DFT-HSE06 run on MnSb2F12 (P-1, no. 2) finished: magnetic moment = 0.33 μB per atom
LDA (VWN) run on elemental iron, (111)-cut slab, around 7 angstroms thick, outermost iron swapped out for ruthenium finished: magnetic moment = 1.76 μB per atom